{"compound": "vacancy-ordered double perovskite Cs2SnCl6", "space_group": "Fm-3m", "method": "SevenNet-0 (machine-learned potential)", "enthalpy of formation [eV per atom]": -1.62}
{"compound": "Hf2TiO6", "space_group": "P-3m1", "method": "TPSS", "remark": "doubtful: it includes the strain energy of another functional's geometry", "enthalpy of formation [eV per atom]": -3.29}
{"compound": "monoclinic GeZnO2", "space_group": "#11", "method": "DFT (LDA)", "remark": "doubtful: it includes the strain energy of another functional's geometry", "enthalpy of formation [eV per atom]": -1.39}
{"compound": "rhombohedral Ir3Se8", "space_group": "#148", "method": "DFT-PBE", "enthalpy of formation [eV per atom]": -0.25}